First-principles data

DFT (PBEsol) run on a single Cu adatom on Al(111) with Ga in a quarter of its top layer (remark: not checked against measurements; the adatom is metastable, as it's lower once it enters or rearranges the surface; the added element's arrangement is assumed) finished: Ea for hopping along the fast-diffusion direction = 0.091 eV, surface exchange barrier = 0.152 eV
PBEsol + non-self-consistent spin-orbit coupling on rescaled r²SCAN geometries run on hexagonal Al3Ir (P6_3/mmc, #194), free-standing [2-1-10] nanowire (d = 0.43 nm), 4 atoms per unit cell, composition Al3Ir, T = 300 K, transport along the wire axis (remark: not checked against measurements; run without spin, though it may be magnetic) finished: G_ball = 1.85 G₀, ballistic conductance per unit area = 1.00 ×10¹⁵ S/m², conductance per unit cross section relative to bulk in the ballistic limit = 3.76, conductivity normalised by its bulk value at the same constant τ = 4.75
HSE06 hybrid DFT run on baddeleyite-type HfO2, substitutional tungsten impurity at the hafnium site paired with a substitutional calcium impurity at the hafnium site, lowest-energy structure taken separately for each charge (remark: the supercell may bias an open shell's anisotropy; not checked against measurements) finished: ΔE^f (q = -1, EF = Ev, hydrostatic, ΔV/V0 = -1.5%) = 63 meV, ΔE^f (q = -1, EF = Ev, hydrostatic, ΔV/V0 = +1.5%) = -62 meV, ΔE_form (-2% biaxial strain, (001) plane, q = -1, EF at VBM) = 159 meV, ΔE_form (+2% biaxial strain, (001) plane, q = -1, EF at VBM) = -186 meV, formation energy relative to the unstrained crystal at -1% strain under [100] uniaxial stress, charge -1, Fermi energy at the valence band edge = 60 meV, formation energy relative to the unstrained crystal at +1% strain under [100] uniaxial stress, charge -1, Fermi energy at the valence band edge = -61 meV
r²SCAN+rVV10 run on hydroxylated α-Al2O3(1-102) slab bearing 4.1 terminal and 4.1 bridged OH per square nanometer of surface, band of the O-H stretch of hydrogen-bonded OH bonded to three Al (the lower in wavenumber of 2 such; one mode per cell) at the reacting site after the step O-H* + HfCl4 → O-HfCl3* + HCl, 1.2 nm² per periodic cell (remark: such values missed their lab check in r2SCAN+rVV10; the product may have lower forms) finished: harmonic frequency = 2707 cm^-1, harmonic frequency of the deuterated isotopologue (D replacing H) = 1980 cm^-1
ωB97X-D3(BJ) run on reactant complex (RC) of the protolysis Al(CH3)2Cl(g) + CH3CH2OH(g) → Al(CH3CH2O)(CH3)Cl(g) + CH4(g), singlet spin state finished: Al–C distance (bond broken in the reaction) = 1.96 Å, MBO of the Al–C bond that breaks in the reaction = 1.06, H–O distance (bond broken in the reaction) = 0.97 Å, MBO of the H–O bond that breaks in the reaction = 0.93, separation of the aluminum and oxygen atoms between which the reaction forms a bond = 1.97 Å, Mayer bond order of the Al–O bond formed in the reaction = 0.47
LAK on r²SCAN geometries run on amorphous ternary oxide containing gallium and zinc in a mole ratio of 1 to 5, Zn atom (bonded to 4 O; 3.14 Å from the defect) at interstitial H (charge +1; as a hydroxyl; nearest metals Zn at 2.3 Å, Zn at 2.4 Å, Zn at 2.4 Å, Ga at 2.6 Å and Zn at 3.1 Å) (remark: such values missed their lab check; a learned potential made the glass; includes a lasting rearrangement of the glass; the sign means little, as η is near 1) finished: C_Q (e²qQ/h) of ⁶⁷Zn = 18.2 MHz
PBE0-D3(BJ)/SMD//B3LYP-D4 with no outer waters run on aqueous conversion of [Sn(C2H3O2)2(OH)2(H2O)2] (octahedral, singlet, ligand bound by 2 carboxyl O) to [Sn(C2H3O2)2(OH)2(H2O)] (octahedral, singlet, ligand bound by 3 carboxyl O), balanced by liquid water; ligand, in any protonation state: acetate (remark: not checked against measurements) finished: ΔG⦵ at 25 °C = -2.5 kJ/mol
r²SCAN with semicore states run on amorphous In-Ga-Zn oxide (In:Ga:Zn = 3:2:1), O atom (bonded to 2 In and 1 Zn at 1.90 to 2.10 Å), defect-free, quenched sample 6 (remark: such values missed their lab check; a learned potential made the glass) finished: ¹⁷O NMR quadrupolar coupling parameter C_Q = 4.48 MHz
r²SCAN+rVV10 run on short-circuited Mo(110)/Pca2_1-Hf0.5Zr0.5O2(001)/Mo(110) heterostructure, 8 cation planes thick, ordered alloy, bcc Mo strained to fit the film, single domain, polarization counted from cubic fluorite, with Sn in place of all the outermost cations at its top interface, polarized toward the top interface, at the interface that the polarization points away from (remark: not checked against measurements; an interface reacted) finished: surface density of contacts between the film's Hf and the electrode's Mo = 12.6 per nm², shortest Hf(film)–Mo(electrode) distance = 2.95 Å, average Hf(film)–Mo(electrode) contact distance = 3.42 Å
DFT (PBEsol) run on bare Mo(110), band of the antisymmetric Mo-N stretch of NH2 bonded to two Mo (one mode per cell) at the reacting site before the step NH2* → NH* + H* (earlier: NH2 is adsorbed alone), 1.1 nm² cell finished: mean bond length ⟨r⟩ of the stretching bonds = 2.156 Å
r²SCAN+rVV10 on rev-vdW-DF2 geometries run on pristine Cu(110), ordered monolayer of the thiol C18H38S (R-SH → RS* + ½ H2, R = octadecyl), 4.46 molecules/nm², 2 per cell (remark: not checked against measurements) finished: work function of the unfunctionalized surface = 4.55 eV
r²SCAN on HSE06 geometries run on monoclinic Ga2O3, substitutional calcium impurity at the gallium site, charge 0, spin 1/2, on the Ga site with 6 O at a mean 2.00 Å, about C1 symmetry, nucleus: Ca with 6 O at 2.14 to 2.32 Å, part of the defect, 2.32 Å from the atom with the most spin (remark: the isotropic part lacks core polarization) finished: isotropic ⁴³Ca hyperfine coupling a = 2.65 MHz, anisotropic ⁴³Ca hyperfine constant b (A∥ = a + 2b) = -0.30 MHz
HSE06 hybrid DFT run on substitutional Ru on the B site (Ru_B) in freestanding monolayer h-BN (remark: the conduction band edge is a weakly bound state; such values missed their lab check) finished: (0/+) CTL below the CBM = 5.20 eV, (−/0) CTL below the CBM = 1.68 eV
HSE06 hybrid DFT run on wurtzite GaN (P63mc), As on N's site next to Li on Ga's site, in its lowest form at each charge (remark: not checked against measurements) finished: P_min (q = 0), lowest principal value of the elastic dipole tensor Pij (P > 0 for expansion) = -3.6 eV, intermediate eigenvalue of the elastic dipole tensor in charge state 0 (positive for lattice expansion) = 17.8 eV, largest principal value of the elastic dipole tensor in charge state 0 (positive for lattice expansion) = 21.4 eV
r²SCAN+rVV10//rev-vdW-DF2 run on the reaction AlH(CH3)2* → Al(CH3)2* + H* on Al-terminated γ-TiAl(110) precovered with 3.7 CH3CH(CH3)O per nm², 1.37 nm² cell (remark: this method puts whole depositions too far uphill; an adsorbed state may be short-lived; the layer rearranges into a higher form than its reference, and a lower one may exist; the search may have missed a lower arrangement of the layer; the slab's lower magnetic state isn't used) finished: reaction energy with each species adsorbed separately = -1.06 eV
DD-PBE0 on r²SCAN geometries run on Sc interstitial in a-Si2N2O, net charge +2, Fermi energy at midgap, cell average over ground-state sites (remark: not checked against measurements; a learned potential made the glass; charge or spin leaves the guest in some cells; the guest binds to a flaw of the glass in some cells; the glass settled further in some cells) finished: solution energy relative to a free Sc atom = -3.81 eV
DD-PBE0 on HSE06 geometries run on β-Si3N4, substitutional rhenium impurity at the silicon site, charge +1, spin 1, about Cs symmetry, nucleus: Si with 4 N at 1.73 to 1.76 Å, 3.25 Å from the atom with the most spin, mean of 2 alike (remark: the isotropic part lacks core polarization) finished: A_iso(²⁹Si) = -14.9 MHz, anisotropic part b of the silicon-29 hyperfine interaction (where A∥ = a + 2b) = -1.37 MHz
LAK on r²SCAN geometries run on amorphous ternary oxide containing indium and gallium in a mole ratio of 1 to 1, O atom (bonded to 2 In and 2 Ga at 1.90 to 2.31 Å), sample 7, generated by quenching, no defect introduced (remark: such values missed their lab check; a learned potential made the glass) finished: ¹⁷O NMR quadrupolar coupling parameter C_Q = 2.93 MHz
rev-vdW-DF2//r²SCAN+rVV10 run on fluorinated anatase TiO2(101) (10.3 F nm⁻²), reaction Ti* + F* + Ga(NMe2)3(g) → Ti(NMe2)* + GaF(NMe2)2(g) at a top Ti atom (originally bonded to 4 O and 2 F), 1.16 nm² slab cell (remark: not checked against measurements) finished: reaction energy for uptake of the ligand = -0.36 eV
r2SCAN meta-GGA run on cubic ZrC (Fm-3m, #225), under uniaxial tension along [100], all other stress components relaxed (remark: past the first instability in r2SCAN) finished: true stress σ at a tensile strain of 10% = 25.4 GPa, true stress σ at a tensile strain of 12.5% = 27.9 GPa, true stress σ at a tensile strain of 15% = 29.5 GPa, true stress σ at a tensile strain of 17.5% = 30.4 GPa, true stress σ at a tensile strain of 20% = 30.7 GPa, true stress σ at a tensile strain of 22.5% = 30.6 GPa
optB86b-vdW on r²SCAN geometries run on OsAl (Pm-3m), Co on Al's site (remark: not checked against measurements) finished: solution energy of Co relative to bulk Co and bulk Al = 1.58 eV
r2SCAN meta-GGA run on La on Hf's site in a stack of monoclinic HfO2(010) between Mo(110) electrodes, 5.4 Å from the electrode's outer plane at interface 1, in the monoclinic HfO2, at a site bonded to 7 O, 9.4×10¹³ per cm² (remark: one site in one model) finished: charge state of the defect when the electrode sets the Fermi level = -1 e, electron transfer to the electrode from the defect (QTAIM/Bader), number of electrons = -0.27, qB(La), the net Bader charge = 2.14 e, shortest interatomic distance from the La atom to a bonded neighbor, O = 2.220 Å
ωB97X-D3(BJ) run on the reactant complex of the gas-phase ligand exchange Ta(CH3)3Cl2 + Zn(C2H5)2 → Ta(C2H5)(CH3)2Cl2 + Zn(C2H5)(CH3), singlet finished: ΔS with respect to the free reactants at 298 K and 1 bar = -168.1 J/(mol K), q_Hirshfeld (first reactant fragment) = 0.03 e
TASK on r²SCAN geometries run on wz-CdS (P6_3mc) with 1.39% In substitution on the Cd sublattice, 2.8×10²⁰ cm⁻³, non-SOC calculation, ordered array of charge-neutral dopants, undoped r2SCAN+rVV10 cell parameters (remark: not checked against measurements) finished: electron Fermi energy (EF − Ec) from the unperturbed host band structure at the same carrier concentration = 0.571 eV, DOS at the Fermi level in the rigid-band approximation (undoped host, same electron density) = 8.9e+20 per eV per cm³
r2SCAN meta-GGA run on diffusion of Ga along the Σ11 (113)[1-10] symmetric tilt GB in fcc Rh (remark: this method missed its lab check) finished: diffusion activation energy along [1-10], including any defect formation = 2.34 eV, diffusion activation energy along [33-2], including any defect formation = 3.07 eV, minimum activation energy over directions, referenced to bulk diffusion = -1.03 eV, Ea,gb(min) − Ea,bulk + ΔE_seg = -1.20 eV
rev-vdW-DF2 run on parallel bilayer of MgI2 midway between AbC AbC and AbC BcA stacking, site order: bottom to top, uppercase = anion (remark: not checked against measurements; sensitive to the choice of valence shells) finished: stacking energy relative to AbC AbC = 16.69 meV per unit cell, interlayer separation measured between the facing planes of atoms = 3.635 Å
r²SCAN on HSE06 geometries run on HfSiO4 (I41/amd), B on Si's site next to interstitial H, charge +1, spin 1/2, about C1 symmetry, nucleus: Hf with 8 O at 2.05 to 2.33 Å, 2.33 Å from the atom with the most spin (remark: the isotropic part lacks core polarization) finished: ¹⁷⁷Hf Fermi contact hyperfine interaction = -9.80 MHz, ¹⁷⁷Hf anisotropic hyperfine parameter b (A∥ = a + 2b) = -0.65 MHz
ωB97M-V//r²SCAN+rVV10 run on Cl-covered Ge(001)-2×1, reaction P(SiH3)3(g) + Cl* → P(SiH3)2* + SiH3Cl(g) (exchange with a surface group; the two bonds swap partners) at a surface Sn atom next to Ge, 2.56 nm² cell (remark: not checked against measurements) finished: surface reaction barrier from the adsorbed reactant, E_act = 0.71 eV, apparent activation energy (TS relative to the separated reactants) = 0.05 eV, reverse reaction barrier relative to the adsorbed product state = 0.96 eV, ΔE‡_overall, largest rise from any state to a subsequent one, desorption step included = 0.71 eV
RPBE on r²SCAN geometries run on initially bare Si(111), with adatoms and rest atoms (2×2), then modified (added H: 2.6 per nm²), recoil ejection of SiH from the surface, SiH with 3 Si-Si bonds to the surface given a translational kick straight out along the normal, its Si starting 2.86 Å under the highest atom, in a 1.54 nm² cell at 0 K (remark: the same calculation in r2SCAN missed its lab check on differences between elements' cohesive energies) finished: E_removal (neutral SiH to infinite separation, unrelaxed) = 6.21 eV
DFT (PBEsol) run on amorphous SiO2 surface model (OH coverage = 4.1 nm⁻²), band of the Si-O stretch of OH bonded to Si (the 2nd highest in wavenumber of 3 such; 2 modes per cell) at the reacting site before the step O-H* + O-SiMe2(NMe2)* → (O)2SiMe2* + HNMe2 (earlier: SiMe2(NMe2)2 binds at O-H and loses NMe2 as HNMe2), 1.5 nm² per periodic cell (remark: not checked against measurements; one small patch, and a learned potential made the glass; rough, from few k-points) finished: per-cell infrared absorption intensity summed over x and y in the surface plane = 330 km/mol
r²SCAN+rVV10 run on uncovered InAs (110) crystal face, etch step *In + *AsH2 + HBr(g) → *In-Br + AsH3(g) (HBr turning AsH2 into AsH3; once the site has reacted with 2 HBr), A_cell = 1.57 nm² (remark: the saddle covers only a later part of the step; charges from the smooth valence density) finished: net Bader charge on the As atom involved in the reaction at the transition state = 0.15 e, net Bader charge on the Br atom involved in the reaction at the transition state = -0.17 e, net Bader charge on the H atom involved in the reaction at the transition state = 0.18 e
rev-vdW-DF2 run on Ir(CH2CHCH2)* scission to Ir(CH2CHCH)* + H* on Si-terminated IrSi (011) (axis convention b < a < c) precovered by 15.3 Si nm⁻², slab cell with a surface area of 1.57 nm² (remark: this method missed its lab check on clean surfaces' barriers; the surface itself rearranges; the layer is metastable; it binds differently on the clean surface) finished: ΔETS relative to the clean surface (gas-phase reference for both) = -1.04 eV